At the HSE06 hybrid DFT level, near-interface Hf interstitial in the m-HfO2(001)/a-SiO2 stack (1.1 Å deep in the amorphous SiO2 measured from interface #2, number of O bonds 5 for charge +4 e and 6 for charge -2 e) (remark: one site in one model; a metastable level; includes a wider rearrangement of the stack; the defect moves or rebonds away from this site; this method missed its lab check; includes rebonding) shows a vertical level above valence band of monoclinic HfO2 (charge +2 to +1) of 5.78 eV, a relaxation energy after the vertical transition (charge +2 to +1) of 1.17 eV, a vertical level above valence band of monoclinic HfO2 (charge +1 to +2) of 1.15 eV, a relaxation energy after the vertical transition (charge +1 to +2) of 3.47 eV and a mass-weighted displacement ΔQ between the charge states (+2/+1) of 14.5 amu^½ Å.